Computed values

Mo [Im3̄m, cubic], in compression along [100], other stresses relaxed by DFT (r2SCAN) => d(Mo–Mo) of the most stretched bond at a compressive strain of 10% 3.258 Å, d(Mo–Mo) of the most stretched bond at a compressive strain of 10.5% 3.267 Å, d(Mo–Mo) of the most stretched bond at a compressive strain of 12% 3.302 Å